Computed values

We ran optB88-vdW on a neutral Ba vacancy (8-fold site) in Ba3PtAs4 (space group Immm) (40-atom cell, from the pure elements) (remark: doubtful) and found that its formation energy is 3.70 eV.
We ran r2SCAN meta-GGA on a neutral barium-site vacancy (VBa) in monoclinic Ba2LaNbO6 (space group P2_1/c, monoclinic) (40-atom supercell, referenced to the pure elements) and found that its formation energy is 8.48 eV.
When a neutral tungsten-site vacancy (VW) (site 1 of 4) in rhombohedral TaW4S9Te (space group R3m, rhombohedral) (45-atom supercell, referenced to the pure elements) is calculated with PET-MAD-S 1.6 (machine-learned potential) (remark: doubtful: it includes the strain energy of another functional's geometry), the formation energy is 5.65 eV.
When neutral vanadium on the lanthanum site in rhombohedral La2ZnVO6 (space group R-3, rhombohedral) (30-atom supercell, referenced to the pure elements) is calculated with r2SCAN+rVV10 (remark: doubtful: it includes the strain energy of another functional's geometry), the formation energy is 4.96 eV.
We ran r2SCAN+D3(BJ)-ATM on a neutral lutetium-site vacancy (VLu) in cubic LuF3 (space group Pm-3m, cubic) (Lu-rich environment, 32 atoms per supercell) (remark: doubtful: it includes the strain energy of another functional's geometry) and found that its formation energy is 20.80 eV.
When neutral molybdenum on the titanium site (MoTi) (site 3 of 3) in tetragonal Ti5MoZn4 (space group P4/mmm, tetragonal) (40-atom supercell, referenced to the pure elements) is calculated with PET-OMat-S (machine-learned potential), the formation energy is 0.35 eV.
When a neutral native indium interstitial (In_i) in rhombohedral Hf4InTe8 (space group R-3m, rhombohedral) (26-atom supercell, referenced to the pure elements) is calculated with HSE06 hybrid DFT (remark: doubtful: it includes the strain energy of another functional's geometry), the formation energy is 0.63 eV.
When a neutral tantalum-site vacancy (VTa) in tetragonal ZrTa2Al4 (space group I4/mmm, tetragonal) (28-atom supercell, referenced to the pure elements) is calculated with OFR2 (remark: doubtful: it includes the strain energy of another functional's geometry), the formation energy is 2.58 eV.
When a neutral iridium-site vacancy (VIr) in hexagonal IrNi5 (space group P-62m, hexagonal) (Ir-rich environment, 36 atoms per supercell) is calculated with GGA-PBEsol, the formation energy is 1.79 eV.
When a neutral native strontium interstitial (Sr_i) in tetragonal SrPtAl6 (space group P4/mmm, tetragonal) (32-atom supercell, referenced to the pure elements) is calculated with rVV10 (remark: doubtful: it includes the strain energy of another functional's geometry), the formation energy is 2.85 eV.
When a neutral Pd-on-In antisite in Sc4RhPd2In (space group R-3m) (32-atom cell, from the pure elements) is calculated with GGA-PBEsol, the formation energy is -0.74 eV.
When neutral phosphorus on the ruthenium site (PRu) in tetragonal YbRu2P2 (space group I4/mmm, tetragonal) (25-atom supercell, referenced to the pure elements) is calculated with HSE06 hybrid DFT (remark: doubtful: it includes the strain energy of another functional's geometry), the formation energy is 3.77 eV.
We ran PET-OMAD-S (machine-learned potential) on a neutral silver-site vacancy (VAg) in monoclinic AgAu3Sn (space group C2/c, monoclinic) (30-atom supercell, referenced to the pure elements) and found that its formation energy is 0.43 eV.
When neutral magnesium on the calcium site (MgCa) (next to 3 Ag, 6 Ca and 5 Mg) in monoclinic Ca3Mg2Ag (space group C2/m, monoclinic) (36-atom supercell, referenced to the pure elements) is calculated with HSE06 hybrid DFT (remark: doubtful: it includes the strain energy of another functional's geometry), the formation energy is 0.23 eV.
We ran r2SCAN meta-GGA on neutral nitrogen at an interstitial site (N_i) in rocksalt HfC (space group Fm-3m, cubic) (C-rich environment, 54 atoms per supercell) and found that its formation energy is 3.04 eV.
We ran SevenNet-l3i5 (machine-learned potential) on a neutral Ni vacancy in Fe7Ni (space group R-3m) (32-atom cell, Fe-rich) and found that its formation energy is 0.97 eV.